| Compound | Space group | Method | Remark | Energy of formation [eV/atom] |
|---|---|---|---|---|
| TiNiSi | F-43m | revPBE | - | -0.75 |
| monoclinic TiTa2NbO8 | C2/m | BLYP | doubtful: it includes the strain energy of another functional's geometry | -3.03 |
| trigonal ordered Ga0.625In0.375N | P3m1 | r2SCAN meta-GGA | - | -0.37 |
| hexagonal Pt2Cu3Al3 | P-6m2 | SevenNet-l3i5 (machine-learned potential) | - | -0.52 |